Calculated properties

r2SCAN molecular dynamics run on aluminum nitride AlN (P6_3mc), knocked-on aluminum atom, wurtzite structure, bonded to 4 N, 192-atom cell at 0 K, kicked along [-0.52 1 -0.48 0.13], 41° from pointing at a bonded neighbour, on a line that passes 0.4 Å from the Al atom 3.1 Å ahead finished: peak kinetic energy of any non-PKA atom (11.9 eV recoil) = 2.6 eV, peak kinetic energy of any non-PKA atom (14.3 eV recoil) = 2.9 eV, peak kinetic energy of any non-PKA atom (17.2 eV recoil) = 3.2 eV, peak kinetic energy of any non-PKA atom (20.6 eV recoil) = 3.4 eV, peak kinetic energy of any non-PKA atom (24.8 eV recoil) = 3.6 eV, peak kinetic energy of any non-PKA atom (29.7 eV recoil) = 4.8 eV
r2SCAN molecular dynamics run on SiO2, recoiling O atom, α-quartz structure, bonded to 2 Si, 180-atom cell at 0 K, kicked about 3° off [10-10], 28° from pointing at a bonded neighbour, on a line that passes 0.8 Å from the Si atom 1.4 Å ahead finished: peak kinetic energy of any non-PKA atom (11.9 eV recoil) = 3.8 eV, peak kinetic energy of any non-PKA atom (14.3 eV recoil) = 4.6 eV, peak kinetic energy of any non-PKA atom (17.2 eV recoil) = 5.4 eV, peak kinetic energy of any non-PKA atom (20.6 eV recoil) = 6.5 eV, peak kinetic energy of any non-PKA atom (24.8 eV recoil) = 7.7 eV, peak kinetic energy of any non-PKA atom (29.7 eV recoil) = 9.0 eV
r2SCAN molecular dynamics run on aluminum arsenide AlAs (F-43m), knocked-on aluminum atom, bonded to 4 As, 144-atom cell at 0 K, kicked along [-1 0.15 0.55], 46° from pointing at a bonded neighbour, on a line that passes 1.1 Å from the As atom 4.6 Å ahead finished: peak kinetic energy of any non-PKA atom (6.91 eV recoil) = 1.5 eV, peak kinetic energy of any non-PKA atom (8.29 eV recoil) = 1.3 eV, peak kinetic energy of any non-PKA atom (9.95 eV recoil) = 1.1 eV, peak kinetic energy of any non-PKA atom (11.9 eV recoil) = 1.0 eV, peak kinetic energy of any non-PKA atom (14.3 eV recoil) = 1.5 eV, peak kinetic energy of any non-PKA atom (17.2 eV recoil) = 2.8 eV